Crystal & Space group & System & Method & Remark & Result \\
\hline
C8H6F4 & No. 2 & - & r2SCAN+D3(BJ) & doubtful & hole mass (harmonic mean over directions) 5.373 m_e \\
PtN2 & Pa-3 & +1.5% uniaxial strain along [001], other dimensions held & mTASK & doubtful & hole mass (harmonic mean over directions) 0.227 m_e \\
magnesium orthosilicate & No. 164 & -1.6% biaxial strain parallel to (0001) & PBEsol+D3(BJ) & - & hole mass (harmonic mean over directions) 3.572 m_e \\
Ba2LaNbO6 & No. 12 & applied [010]–[100] shear of +1.5% & PBEsol & doubtful & hole mass (harmonic mean over directions) 1.432 m_e \\
C18H16N2O4 & No. 2 & - & rVV10 & doubtful & hole mass (harmonic mean over directions) 4.432 m_e \\
CsYHgSe3 & No. 63 & - & r²SCAN & - & hole mass (harmonic mean over directions) 0.492 m_e \\
2H-strontium nickelate & - & +2.4% biaxial strain parallel to (11-20), zero out-of-plane strain & r²SCAN & doubtful & hole mass (harmonic mean over directions) 3.861 m_e \\
carbon dioxide & No. 60 & 4.5 GPa & r2SCAN+D3(BJ) & doubtful & hole mass (harmonic mean over directions) 2.171 m_e \\
Ca4PbO5 & No. 79 & - & r²SCAN & doubtful & hole mass (harmonic mean over directions) 0.490 m_e \\
In2Al4As3P3 & No. 156 & - & PBEsol & - & hole mass (harmonic mean over directions) 0.244 m_e; shear modulus (Hill average) 37.06 GPa; Young's modulus (Hill average) 95.05 GPa; elastic constant C11 129.2 GPa; elastic constant C12 48.08 GPa \\
Ba3ZnAs2O & No. 123 & - & PBEsol & doubtful: the gap is so narrow that the bands may be inverted & hole mass (harmonic mean over directions) 0.244 m_e \\
calcium astatide & No. 164 & +3% biaxial strain parallel to (0001), zero out-of-plane strain & r2SCAN+D3(BJ) & - & hole mass (harmonic mean over directions) 0.613 m_e; energy relative to the unstrained cell 8.367 meV/atom; mean in-plane stress, positive in tension 0.988 GPa \\